DFT-r2SCAN predicts that fcc Cu symmetric tilt Σ5 (210)/[001] GB with Mo solute (solute replacing Cu at 1.7 Å from the GB plane, coverage of 1 atom per 0.86 nm²) (remark: this method missed its lab check) has a segregation energy ΔE_seg from a bulk Cu substitutional site (negative if bound) of -0.34 eV.